vacant O site near the boundary between non-crystalline Al2O3 and non-crystalline SiO2, 5.2 Å into the amorphous Al2O3 from interface 1, at a site bonded to 4 Al; TASK (remark: one site in one model; a metastable level in HSE06; includes a wider rearrangement of the stack; not converged with the cell's size; the same calculation in HSE06 missed its lab check); (+1/0) charge transition level above the VBM of amorphous Al2O3: 3.50 eV